First-principles data

Compound & Space group & System & Method & Remark & Result \\
\hline
CaGe$_{2}$P$_{2}$ & C2/m & - & HSE03 & - & theoretical bandgap energy 0.0 eV \\
CrPt4Ni3 & C2/m & Li substituting for Ni (next to 4 Ni and 8 Pt), 1 in 12 & DFT-r2SCAN & - & a-axis lattice constant 5.419 Å; lattice parameter b 5.419 Å; lattice constant c 7.787 Å; mean distance between the dopant and its 12 nearest neighbours 2.671 Å; relative change in mean atomic volume 0.041 % \\
Ge3Si & P3 & Sb substituting for Si (site 1 of 3), 5.56% Sb & GFN1-xTB (tight binding) & - & theoretical electronic gap between occupied and empty levels 0.000 eV \\
orthorhombic NiGe & Pnma & (110) surface, 5.8 Å film & DFT-r2SCAN & - & vacuum work function 4.6 eV \\
tetradymite-type Sb2SeTe2 & R-3m & Ag substituting for Sb, 1 in 14 & PBEsol+D3 & doubtful: it includes the strain energy of another functional's geometry & ΔE$_{sub}$ 1.1 eV \\
VCoGe (vanadium cobalt germanide) & Pnma & (010) slab, slab thickness = 3.6 Å & DFT-PBEsol & - & vacuum work function 4.7 eV \\
Ni-Bi compound NiBi$_{2}$ & Pa$\bar{3}$ & (110) slab, slab thickness = 9.2 Å & r²SCAN+rVV10 & - & theoretical bandgap energy 0.0 eV \\
alpha-PbO2-type GeO$_{2}$ & - & - & DFT-HSE06 & - & electron effective mass m* 0.25 mₑ \\
TaVO$_{5}$ (tantalum vanadium oxide) & Pmc2$_{1}$ & neutral vanadium-on-Ta antisite, supercell size: 28 atoms & DFT-PBEsol & - & theoretical maximum gap around the Fermi energy 1.421 eV; theoretical electronic gap between occupied and empty levels 1.421 eV \\
NbMoB$_{2}$ (niobium molybdenum boride) & Amm2 & Ta replacing Nb (TaNb), 1 of 7 replaced & rSCAN & doubtful: it includes the strain energy of another functional's geometry & ΔE$_{sub}$ -0.1 eV \\
Zr2Sn & P4/nmm & (100) surface, 10.2 Å film & SCAN+rVV10 & - & vacuum work function 3.9 eV \\
MgNbRuAl & F-43m & (110) surface, 4.4 Å film & DFT-PBEsol & - & vacuum work function 4.2 eV \\
KCN & Cc & (010) slab, slab thickness = 10.9 Å & HSE12 & - & EA 0.6 eV \\
V-Ru-Ir-Ga compound VRuIrGa & F$\bar{4}$3m & - & BEEF-vdW & - & net magnetic moment μ 0.2 μB/atom \\
Mg2CdZnTe4 & I-42m & neutral Zn vacancy, 32-atom cell & SOGGA & doubtful & total spin moment m$_{s}$ of the cell 0.258 μ_B; largest atomic spin magnetic moment 0.039 μ_B \\
Cu$_{2}$HfSe$_{3}$ (copper hafnium selenide) & C2/m & (110) slab, slab thickness = 11.2 Å & DFT-HSE06 & - & theoretical E$_{g}$ (direct) 1.801 eV \\
Ru-Pt compound RuPt$_{3}$ & - & slab model of the (110) surface, approximately 10 Å thick, {100} in cubic notation, with palladium replacing the outermost platinum & DFT-PBEsol & - & vacuum work function 5.1 eV \\
WHfTeS3 & Cm & - & rVV10 & - & K$_{0}$ 38 GPa \\
Ta$_{2}$W$_{3}$S$_{10}$ (tantalum tungsten sulfide) & Cm & 2D slab, 2-layer slab & r²SCAN-L & - & vacuum work function 5.8 eV \\
Sr-Mg-Sn compound SrMg$_{2}$Sn$_{2}$ & P4/nmm & - & HISS+SOC & - & theoretical bandgap energy 0.0 eV \\
Pd-Ni-Sn compound Pd$_{2}$NiSn$_{4}$ & R$\bar{3}$m & Ga replacing Sn (GaSn) (7-fold site), 1 of 16 replaced & DFT-HSE06 & - & mean density of states in a window of roughly ±0.4 eV centred on E$_{F}$ 0.291 states/eV per atom \\
TaNb$_{2}$CrN$_{2}$ (tantalum niobium chromium nitride) & P4/nmm & - & MACE-MPA-0 (machine-learned potential) & - & cell volume per atom 12 Å3/atom \\
TiZr2TaSe8 & C2/m & - & r²SCAN+D3(BJ) & - & mean density of states in a window of roughly ±0.4 eV centred on E$_{F}$ 0.351 states/eV per atom \\
ordered Cd$_{0.2}$Zn$_{0.8}$O & I$\bar{4}$ & (100) slab, slab thickness = 14.7 Å & WC & - & IP 5.8 eV \\
NaCl-type InTe & - & neutral vacancy on the Te sublattice (VTe), in the indium-rich limit, using a cell of 32 atoms & DFT-PBEsol & doubtful: a reported test of magnetic order or of stability may not show what is said of it & formation energy E$_{f}$ 0.9 eV \\
Ca-Pb compound Ca$_{2}$Pb & Pnma & (100) slab, slab thickness = 18.4 Å & DFT-HSE06 & - & EA 2.3 eV \\
VW$_{3}$CN$_{3}$ & P3m1 & - & r²SCAN+SOC & - & mean density of states in a window of roughly ±0.4 eV centred on E$_{F}$ 0.393 states/eV per atom \\
Y4ScSb5 & I4/m & (100) surface, 19.1 Å film & DFT-HSE06 & - & mean density of states in a window of roughly ±0.2 eV centred on E$_{F}$ 0.062 states/eV per atom \\
V$_{2}$Nb$_{2}$C$_{3}$Si & P3m1 & Ti replacing vanadium ($\mathrm{Ti_{V}}$) (site 3 of 4), 8.33% Ti-doped & r²SCAN+SOC & - & mean density of states in a window of roughly ±0.4 eV centred on E$_{F}$ 0.508 states/eV per atom \\
WPt4 & I4/m & - & optB86b-vdW & - & theoretical bandgap energy 0.0 eV \\
Co2PtRh12 & I4/m & - & HSE12s & - & theoretical bandgap energy 0.0 eV \\
Ru-Co-Al compound Ru$_{2}$CoAl$_{3}$ & P4/mmm & (101) slab, slab thickness = 13.9 Å & HISS & - & theoretical bandgap energy 0.0 eV \\